Neutral V_{Al} in Mn2FeAl (space group No. 216) (periodic cell with 32 atoms) was studied in DFT-r2SCAN, where its average nearest-neighbor outward relaxation at the defect site equals -0.248 angstrom and its maximum change in position of a host atom equals 0.457 angstrom.

The (010) face of Sc4HfN5 (space group No. 71) (8.9 Å slab) was studied in GAM (remark: doubtful: it includes the strain energy of another functional's geometry), where its surface energy γ equals 1.07 J/m2.

Within optPBE-vdW, the (100) surface of CaSc2Pd2 (space group P4/mbm) (11.7 Å film) is found to have a work function Φ of 3.74 eV.

Within HSE06+D3, a 2D form of Hf4SnSe9Te (space group No. 8) (N = 2 layers) is found to have an IP of 5.81 eV.

The (100) face of In2GaP2Sb (space group No. 119) (8.4 Å slab) was studied in HISS, where its IP equals 5.10 eV.

Within DFT-r2SCAN, the (11-20) surface of PtPdNi2 (space group R-3m) (8.0 Å film) is found to have a surface energy γ of 2.06 J/m2.

Within DFT (LDA), neutral Sb_{Zr} (8-fold site) in Zr5Sb3 (space group No. 193) (periodic cell with 48 atoms) is found to have a density of states within about 0.4 eV of the Fermi energy of 0.834 states/eV per atom.

Within DFT-HSE06, the (010) face of elemental silicon (space group No. 11) (7.7 Å slab, dangling bonds saturated with H) is found to have an IP of 5.51 eV.